DFT results

Compound	Symmetry	Method	Bulk modulus [GPa]
trigonal InAl$_{2}$SbAs$_{2}$	P3m1, trigonal	r²SCAN	62